Computed values

With LAK + Landauer transport, we obtain for the hcp Ru Σ7 (213̄0)[0001] symmetric tilt GB with F at the boundary (occupying Ru lattice sites, 1.64 solutes per nm²) (remark: the same calculation in r2SCAN missed its lab check on pure metals' clean boundaries) an excess specific resistance relative to the clean boundary of 0.084 fΩ m², an area-normalized resistance of 0.664 fΩ m², a R̄ of 49.4 % and a conductance per area from the Landauer formula of 0.7439 ×10¹⁵ S/m².
Calculations on C in bcc Mo (at the Σ3 (110) twist GB) (at interstitial sites, 1.19 atoms nm⁻² of solute) with PBEsol + Landauer transport (remark: the same calculation in r2SCAN missed its lab check on pure metals' clean boundaries; may not be converged) yield an excess specific resistance relative to the clean boundary of 0.028 fΩ m², an area-normalized resistance of 0.769 fΩ m², a R̄ of 47.9 % and a conductance per area from the Landauer formula of 0.6233 ×10¹⁵ S/m².